First-principles data

Formula & System & Functional & Remark & Ionic polarization from formal charges [μC/cm²] \\
\hline
Y/Al co-doped CaTiO$_{3}$ perovskite (1 Y replacing Ca and 1 Al replacing Ti per 8 f.u.) & one SQS supercell relaxed to zero stress, P1 symmetry, pseudocubic a ≤ b ≤ c & GGA-PBEsol & not checked against measurements; the cell is polar, so this may be a frozen ferroelectric's response; includes local shifts around the defects & 6.4 \\